| Formula | Space group | Case | Method | Remark | Highest zone-center phonon frequency [cm⁻¹] |
|---|---|---|---|---|---|
| C$_4$H$_{12}$I$_4$N$_2$ | #2 | at p = 1.5 GPa | DFT-HSE06 | without LO-TO splitting | 3291 |